First-principles data

- a rearranged form of amorphous HfO2 with F, after adsorbing 6.7 HF per nm², 1.20 nm² cell: r2SCAN+rVV10 (remark: a rebuilt layer, which a real surface needn't reach; one patch of a glass that a learned potential made) pre-modification mean Bader charge of surface O that becomes bonded to 1 added H -1.34 e, mean atoms-in-molecules (AIM) Bader charge after the modification for surface O having 1 added H in its coordination shell -1.30 e, mean d(O–Hf) of intact back bonds, pre-modification, surface O receiving 1 added H 2.098 angstrom, mean d(O–Hf) of intact back bonds, post-modification, surface O with 1 added H 2.111 angstrom